Simulation summary

rMS-RPBEl predicts that Y3PdCu2 [P4/mmm] has a density of states N(E) averaged over approximately E_F ± 0.4 eV of 0.687 states/eV per atom. DFT (r2SCAN) predicts that Mn incorporated on the vanadium sublattice in Ti₂VMoC₄ [R3m, No. 160] (substitution level 1/4) has a density of states N(E) averaged over approximately E_F ± 0.4 eV of 0.326 states/eV per atom, a spin polarization near the Fermi level of 6.48 % and a maximum atom-resolved spin moment of 2.567 μ_B. PBEsol+SOC gives Mn incorporated on the Ir sublattice in CeIrIn₅ [P4/mmm, No. 123] (substitution level 1/4) a density of states N(E) averaged over approximately E_F ± 0.4 eV of 1.173 states/eV per atom, a maximum atom-resolved spin moment of 2.716 μ_B and a highest atom-resolved orbital moment m_L in absolute value of 0.409 μ_B. HLE17 gives a neutral Sr vacancy defect (10-fold site) in Sr₃Cr₂O₈ [R-3m, No. 166] (26 atoms per supercell) a density of states N(E) averaged over approximately E_F ± 0.4 eV of 0.391 states/eV per atom, a spin polarization near the Fermi level of 63.17 %, a total spin moment per cell of 2 μ_B and a maximum atom-resolved spin moment of 1.275 μ_B.